HSEsol run on CaZrNb2B8 [Immm] finished: computed VBM–CBM gap = 0.00 eV
hybrid DFT (HSE06) run on RbYSe2 [R3m], on the lattice of KYSe2 finished: computed VBM–CBM gap = 2.94 eV